| crystal | symmetry | case | method | remark | formation enthalpy [eV] |
|---|---|---|---|---|---|
| Al6P4AsSb | Cm | neutral P-on-Al antisite (site 2 of 6), 36-atom cell, from the pure elements | revTPSS | doubtful: it includes the strain energy of another functional's geometry | 2.9 |
| rhombohedral ordered Na0.5Li0.5NbO3 | R3 | neutral Li vacancy (V(Li)), 40-atom supercell, referenced to the pure elements | PET-OMat-S (machine-learned potential) | - | 3.9 |
| cubic Na3AgIn2 | Fd-3m | neutral Ag vacancy (V(Ag)), 24-atom supercell, referenced to the pure elements | DFT (PBEsol) | - | 0.8 |
| monoclinic ordered Ge1.5Sn1.5N4 | C2 | neutral H interstitial (H(i)), 28-atom supercell, referenced to the pure elements | DFT (PBEsol) | - | 0.2 |
| monoclinic Y3In2Al2GaN8 | Cm | neutral Y-on-In antisite defect (Y(In)) (site 2 of 2), 32-atom supercell, referenced to the pure elements | DFT (PBEsol) | - | -3.9 |
| ZrO2 | P42/nmc | neutral Zr vacancy, 24-atom cell, Zr-rich | DFT (PBEsol) | - | 16.5 |
| monoclinic Hg2ZnTeS2 | Cm | neutral Te-on-Zn antisite defect (Te(Zn)), 30-atom supercell, referenced to the pure elements | DFT (PBE) | - | 2.8 |
| α-silicon nitride | - | neutral Si vacancy (V(Si)) (site 2 of 2), supercell size: 28 atoms, chemical potential limit: N-rich | DFT (PBEsol) | doubtful: it includes the strain energy of another functional's geometry | 8.4 |
| trigonal ordered ZnS0.75Se0.25 | P3m1 | neutral Zn vacancy (V(Zn)) (site 4 of 4), 32-atom supercell, referenced to the pure elements | PBEsol+D3(BJ) | doubtful: it includes the strain energy of another functional's geometry | 3.8 |
| tetragonal ordered Hf0.25Zr0.75O2 | I-42m | neutral native Zr interstitial (Zr(i)), 24-atom supercell, referenced to the pure elements | DFT (PBEsol) | doubtful: it includes the strain energy of another functional's geometry | 2.0 |
| hexagonal ordered W0.5Mo0.5SeS | P-6m2 | neutral W-on-Se antisite defect (W(Se)), 24-atom supercell, referenced to the pure elements | MACE-MPA-0 (machine-learned potential) | doubtful: it includes the strain energy of another functional's geometry | 4.6 |
| Hf2Zr2C3N | R-3m | neutral C vacancy (next to 6 Zr), 32-atom cell, from the pure elements | PET-OMAD-S (machine-learned potential) | - | 1.7 |
| trigonal ZnSiN2 (zinc silicon nitride) | P3m1 | neutral Zn vacancy (V(Zn)), 36-atom supercell, referenced to the pure elements | PET-OMat-S (machine-learned potential) | - | 3.4 |
| monoclinic FeNiB2 | P21/m | neutral Fe vacancy (V(Fe)), 32-atom supercell, referenced to the pure elements | DFT (PBEsol) | - | 2.3 |
| SnSiGe2 | P3m1 | neutral Ge-on-Sn antisite (next to 4 Ge), 32-atom cell, from the pure elements | DFT (PBE) | - | -0.2 |
| cubic NiTe2 (nickel ditelluride) | Pa-3 | neutral Ni-on-Te antisite defect (Ni(Te)), supercell size: 24 atoms, chemical potential limit: Te-rich | DFT (r2SCAN) | doubtful: it includes the strain energy of another functional's geometry | 2.3 |